DFT results

ordered Cd0.5Zn0.5S(010) in Pmc2_1, No. 26, film 6.9 angstroms in thickness
functional: DFT (PBEsol)
γ_surf: 0.42 J/m^2

ZrCuGe in P4/nmm, (001) surface, 13.3 Å film
functional: PET-OMat-S (machine-learned potential)
γ_surf: 1.53 J/m^2

strontium copper manganese germanide (SrCuMnGe2) in I-4m2, No. 119, (100) face, film 4.2 angstroms in thickness
functional: DFT (PBEsol)
γ_surf: 1.16 J/m^2

Mg-Pd-Al compound Mg2PdAl in P6_3/mmc, No. 194, (0001) face, film 8.6 angstroms in thickness
functional: PET-OMAD-S (machine-learned potential)
γ_surf: 0.85 J/m^2

TiRuSi in Pnma, (010) surface, 3.9 Å film
functional: r2SCAN meta-GGA
γ_surf: 2.21 J/m^2

Ti-V-W compound TiVW in P4/nmm, No. 129, (100) face, film 10.8 angstroms in thickness
functional: DFT (PBEsol)
γ_surf: 2.72 J/m^2

Ir-Pt compound Ir2Pt in I4/mmm, No. 139, (100) face, film 8.2 angstroms in thickness
functional: HSE06 hybrid DFT
remark: doubtful: it includes the strain energy of another functional's geometry
γ_surf: 2.79 J/m^2

TaSn2 in P6222, (0001) surface, 4.9 Å film
functional: DFT (PBEsol)
γ_surf: 1.26 J/m^2